Computed values

## In3P2As(11-20) slab (#156), 8.5 Å slab
DFT (PBE) results
theoretical band gap E_g: 1.1 eV

## HgTe, (110) surface slab, around 14 angstroms thick, outermost tellurium swapped out for sulfur
DFT (PBE) results
mean distance to the closest neighbouring atom: 2.717 Å
z_max − z_min of the atomic positions: 11.35 Å
separation between a replacement atom and the closest atom in the rest of the thin film: 2.568 Å